## ordered In<sub>0.6</sub>Ga<sub>0.2</sub>Al<sub>0.2</sub>P [Cm]
SevenNet-l3i5 (machine-learned potential) results
bulk modulus K: 61 GPa

## VFe2Al [Fm-3m]
GGA-PBEsol results
bulk modulus K: 240 GPa

## CdSb<sub>4</sub> [P2<sub>1</sub>/c]
PET-MAD-S 1.6 (machine-learned potential) results
bulk modulus K: 32 GPa

## fcc Ni
DFT-LDA results
bulk modulus K: 252 GPa
experimental value: bulk modulus 188 GPa (fcc, 0 K)

## Ga3P2As [Imm2]
GGA-PBE results
bulk modulus K: 71 GPa

## MnFeF<sub>4</sub> [Cmmm]
PET-OMat-S (machine-learned potential) results
bulk modulus K: 86 GPa

## YInO<sub>3</sub> [R3c]
GGA-PBEsol results
bulk modulus K: 150 GPa

## vacancy-ordered double perovskite Cs<sub>2</sub>SnI<sub>6</sub>
GGA-PBE results
bulk modulus K: 9 GPa